Computed values

| Compound | System | Functional | Remark | ΔE_ads (negative for stable adsorption) [eV] | ΔΔE_ads vs. clean surface (positive = weaker binding) [eV] |
|---|---|---|---|---|---|
| Rh(EtCp)(cod) adsorbed on Rh(111) precovered with 5.7 CO per nm² | 1.57 nm² cell, cod: 1,5-cyclooctadiene | r2SCAN+rVV10//rev-vdW-DF2 | the same calculation in rev-vdW-DF2 missed its lab check on clean surfaces; the slab's lower magnetic state isn't used | -3.12 | -1.16 |
| H2 adsorbed on Si-terminated C54-TiSi2(111) precovered with 17.6 H per nm² | 1.36 nm² cell | rev-vdW-DF2 | this method missed its lab check on clean surfaces; the surface itself rearranges; the layer has a lower arrangement that the search missed; the search may have missed a lower arrangement of the layer; may include a further rebuilding of the surface | -0.05 | 0.00 |